We ran DFT-r2SCAN on In2RhS4 in Imma (T = 300 K) and found that its cubic forces at classical thermal displacements percent of harmonic is 19, its four phonon percent of heat carrying phonons scattering is 5 and its tunnelling percent of conductivity is 5.